compound; space group; system; method; remark; result
Ag3PSe4; Pmn21; Cr substituting for P, 1 in 4; DFT-r2SCAN; -; substitutional energy -0.31 eV
monoclinic Ba₂CaMgPt₄Ga₄; C2/m, No. 12; -; DFT-r2SCAN; doubtful: it includes the strain energy of another functional's geometry; E_form -0.87 eV atom⁻¹
VSn2Se6; P-31m; sheet, 1 layer; r²SCAN+D3(BJ); -; E_form -0.40 eV atom⁻¹
Ta2Co; I4/mcm; (100) surface, 9.1 Å film; DFT-HSE06; -; electron work function 3.64 eV
hexagonal ZrCrAlC(11-20) surface; P-6m2, No. 187; 6.1 Å thin film; DFT-PBEsol; -; electron work function 3.26 eV
tetragonal Ba₂Rh₃IrSn₄; P-4m2, No. 115; -; DFT-r2SCAN; -; "unit-cell parameter a 4.593 Å; lattice parameter c 11.05 Å"
α-quartz silica; P3₂21, No. 154; Re-on-Si substitution, 1-in-9 replacement; TPSS; doubtful: differences from other cells or methods may come from unequal k-meshes, smearings or other settings; maximum site-projected spin moment 0.773 Bohr magnetons
Y5Sc3As8; R-3m; -; PET-OMAD-S (machine-learned potential); -; V/N 22.3 Å3/atom
rhombohedral SrIr₂CuGa₄; R-3m, No. 166; -; PET-OMat-S (machine-learned potential); -; lowest Γ-point phonon frequency excluding acoustic modes (imaginary reported as negative) 48.41 cm-1
tetragonal Zr₄GaSb; P4/mcc, No. 124; Hg-on-Ga substitution, 1-in-4 replacement; r²SCAN-L; -; DOS within ~0.4 eV of E_F 0.742 states/eV per atom
orthorhombic GaAl₂P₃(110) surface; Cmc2₁, No. 36; 7.6 Å thin film; DFT-PBEsol; -; ionization energy 5.75 eV
rhombohedral lanthanum gallate; -; Ru-on-Ga substitution, 1-in-8 replacement; r²SCAN+D3(BJ); -; "net spin magnetization integrated over the cell 1 Bohr magnetons; maximum site-projected spin moment 0.666 Bohr magnetons"